Calculated properties

With binary-encounter-Bethe (BEB) theory on G0W0 levels//ωB97X-D3(BJ), we obtain for gaseous TaEtCl4 (name: tetrachloro(ethyl)tantalum) (remark: not checked against measurements) a total electron-impact ionization cross section at 12 eV of 0.345 Å², a total electron-impact ionization cross section at 15 eV of 3.22 Å², a total electron-impact ionization cross section at 20 eV of 9.25 Å², a total electron-impact ionization cross section at 30 eV of 17.2 Å², a total electron-impact ionization cross section at 50 eV of 23.2 Å² and a total electron-impact ionization cross section at 70 eV of 24.2 Å². With binary-encounter-Bethe (BEB) theory on G0W0 levels//ωB97X-D3(BJ), we obtain for gaseous AsOBr2 (name: dibromooxoarsenic) (remark: not checked against measurements) a total electron-impact ionization cross section at 12 eV of 0.367 Å², a total electron-impact ionization cross section at 15 eV of 2.27 Å², a total electron-impact ionization cross section at 20 eV of 5.47 Å², a total electron-impact ionization cross section at 30 eV of 9.56 Å², a total electron-impact ionization cross section at 50 eV of 12.7 Å² and a total electron-impact ionization cross section at 70 eV of 13.1 Å². Calculations on gaseous BiCl3 (name: bismuth trichloride) with binary-encounter-Bethe (BEB) theory on G0W0 levels//ωB97X-D3(BJ) (remark: not checked against measurements) yield a total electron-impact ionization cross section at 12 eV of 0.251 Å², a total electron-impact ionization cross section at 15 eV of 2.58 Å², a total electron-impact ionization cross section at 20 eV of 6.40 Å², a total electron-impact ionization cross section at 30 eV of 11.2 Å², a total electron-impact ionization cross section at 50 eV of 14.6 Å² and a total electron-impact ionization cross section at 70 eV of 14.9 Å². With binary-encounter-Bethe (BEB) theory on G0W0 levels//ωB97X-D3(BJ), we obtain for gaseous GeEt2Cl2 (name: dichlorodiethylgermane) (remark: not checked against measurements) a total electron-impact ionization cross section at 12 eV of 0.393 Å², a total electron-impact ionization cross section at 15 eV of 2.90 Å², a total electron-impact ionization cross section at 20 eV of 8.23 Å², a total electron-impact ionization cross section at 30 eV of 15.7 Å², a total electron-impact ionization cross section at 50 eV of 21.3 Å² and a total electron-impact ionization cross section at 70 eV of 22.2 Å². Calculations on gaseous ZnF(NH2) (name: amidofluorozinc) with binary-encounter-Bethe (BEB) theory on G0W0 levels//ωB97X-D3(BJ) (remark: not checked against measurements) yield a total electron-impact ionization cross section at 12 eV of 0.186 Å², a total electron-impact ionization cross section at 15 eV of 0.656 Å², a total electron-impact ionization cross section at 20 eV of 1.84 Å², a total electron-impact ionization cross section at 30 eV of 3.78 Å², a total electron-impact ionization cross section at 50 eV of 5.77 Å² and a total electron-impact ionization cross section at 70 eV of 6.52 Å². Calculations on gaseous S(O)H (name: hydridooxosulfur) with binary-encounter-Bethe (BEB) theory on G0W0 levels//ωB97X-D3(BJ) (remark: not checked against measurements) yield a total electron-impact ionization cross section at 12 eV of 0.147 Å², a total electron-impact ionization cross section at 15 eV of 0.589 Å², a total electron-impact ionization cross section at 20 eV of 1.67 Å², a total electron-impact ionization cross section at 30 eV of 3.33 Å², a total electron-impact ionization cross section at 50 eV of 4.81 Å² and a total electron-impact ionization cross section at 70 eV of 5.20 Å². With binary-encounter-Bethe (BEB) theory on G0W0 levels//ωB97X-D3(BJ), we obtain for gaseous MoF4 (name: molybdenum tetrafluoride) (remark: not checked against measurements) a total electron-impact ionization cross section at 12 eV of 0.129 Å², a total electron-impact ionization cross section at 15 eV of 0.332 Å², a total electron-impact ionization cross section at 20 eV of 1.68 Å², a total electron-impact ionization cross section at 30 eV of 4.41 Å², a total electron-impact ionization cross section at 50 eV of 7.24 Å² and a total electron-impact ionization cross section at 70 eV of 8.50 Å². Calculations on gaseous ReO3(NH2) (name: amidotrioxorhenium) with binary-encounter-Bethe (BEB) theory on G0W0 levels//ωB97X-D3(BJ) (remark: not checked against measurements) yield a total electron-impact ionization cross section at 12 eV of 0.0687 Å², a total electron-impact ionization cross section at 15 eV of 0.930 Å², a total electron-impact ionization cross section at 20 eV of 3.23 Å², a total electron-impact ionization cross section at 30 eV of 6.77 Å², a total electron-impact ionization cross section at 50 eV of 10.2 Å² and a total electron-impact ionization cross section at 70 eV of 11.3 Å².